First-principles data

Rb2Ag2NpTe4 (C2/m) was studied in r2SCAN+rVV10, where its per-atom electron population of the occupied Rb(4p) states equals 6.0, its barycentre of the filled part of the Rb 4p band referenced to the valence band edge Ev equals -11.48 eV, its per-atom electron population of the occupied Ag(4d) states equals 9.9, its barycentre of the filled part of the Ag 4d band referenced to the valence band edge Ev equals -4.07 eV, its per-atom electron population of the occupied Np(6d) states equals 2.3 and its per-atom electron population of the occupied Np(5f) states equals 4.0. C5H7N3O2 (P-1) was studied in r2SCAN+rVV10, where its per-atom electron population of the occupied N(2p) states equals 3.1 and its barycentre of the filled part of the N 2p band referenced to the valence band edge Ev equals -3.62 eV. Within r²SCAN, Y4Co4In (C2/m) is found to have a per-atom electron population of the occupied In(5p) states of 2.5 and an occupied In 5p band center relative to the Fermi level of -2.41 eV. Within r²SCAN, Au2Sn2Bi (P4/mbm) is found to have a per-atom electron population of the occupied Bi(6s) states of 1.9, an occupied Bi 6s band center relative to the Fermi level of -10.84 eV, a per-atom electron population of the occupied Bi(6p) states of 3.1 and an occupied Bi 6p band center relative to the Fermi level of -3.16 eV. Within r²SCAN, Sr2BiMgO6 (P21/c) is found to have a per-atom electron population of the occupied Bi(6s) states of 0.9, an occupied Bi 6s band center relative to the Fermi level of -8.26 eV, a per-atom electron population of the occupied Bi(6p) states of 1.1, an occupied Bi 6p band center relative to the Fermi level of -3.67 eV, a per-atom electron population of the occupied O(2p) states of 5.1 and an occupied O 2p band center relative to the Fermi level of -1.49 eV. Within r2SCAN+U, Li3Ni(PO4)2 (C2/m) is found to have a per-atom electron population of the occupied Ni(3d) states of 8.1, an occupied Ni 3d band center relative to the Fermi level of -2.87 eV, a per-atom electron population of the occupied P(3p) states of 1.0, an occupied P 3p band center relative to the Fermi level of -5.17 eV, a per-atom electron population of the occupied O(2p) states of 5.1 and an occupied O 2p band center relative to the Fermi level of -2.96 eV. Within r²SCAN, Y2Fe3B6 (Cmmm) is found to have a per-atom electron population of the occupied Y(4d) states of 2.0, an occupied Y 4d band center relative to the Fermi level of -3.52 eV, a per-atom electron population of the occupied Fe(3d) states of 6.7, an occupied Fe 3d band center relative to the Fermi level of -2.77 eV, a per-atom electron population of the occupied B(2p) states of 2.6 and an occupied B 2p band center relative to the Fermi level of -4.07 eV. KNaCeF6 (P-3) was studied in r²SCAN, where its per-atom electron population of the occupied F(2p) states equals 5.5 and its barycentre of the filled part of the F 2p band referenced to the valence band edge Ev equals -1.06 eV. NiPtTeO6 (P42nm) was studied in r2SCAN+U, where its per-atom electron population of the occupied Ni(3d) states equals 8.2, its barycentre of the filled part of the Ni 3d band referenced to the valence band edge Ev equals -2.76 eV, its per-atom electron population of the occupied Pt(5d) states equals 7.6, its barycentre of the filled part of the Pt 5d band referenced to the valence band edge Ev equals -3.83 eV, its per-atom electron population of the occupied Te(5s) states equals 0.8 and its barycentre of the filled part of the Te 5s band referenced to the valence band edge Ev equals -10.74 eV. Ba2TmCu3O6 (P4/mmm) was studied in r2SCAN+U, where its per-atom electron population of the occupied O(2p) states equals 5.2 and its barycentre of the filled part of the O 2p band referenced to the valence band edge Ev equals -2.73 eV. Sc3Ni2Ag3 (P-62m) was studied in r²SCAN, where its per-atom electron population of the occupied Sc(3d) states equals 1.9, its occupied Sc 3d band center relative to the Fermi level equals -2.03 eV, its per-atom electron population of the occupied Ni(3d) states equals 8.9, its occupied Ni 3d band center relative to the Fermi level equals -1.96 eV, its per-atom electron population of the occupied Ag(4d) states equals 9.8 and its occupied Ag 4d band center relative to the Fermi level equals -5.20 eV. C10H3Br2Cl2IN2 (P1) was studied in r2SCAN+rVV10, where its per-atom electron population of the occupied C(2p) states equals 2.6, its barycentre of the filled part of the C 2p band referenced to the valence band edge Ev equals -5.33 eV, its per-atom electron population of the occupied H(1s) states equals 0.7, its barycentre of the filled part of the H 1s band referenced to the valence band edge Ev equals -6.06 eV, its per-atom electron population of the occupied N(2p) states equals 3.5 and its barycentre of the filled part of the N 2p band referenced to the valence band edge Ev equals -3.69 eV.